Q: What does RPBE give for the (012) monoclinic Ni$_{3}$PtGe$_{4}$ surface in P2$_{1}$/m, #11?
A: The RPBE E$_{ads}$(H$_{2}$O, molecular) is -0.07 eV.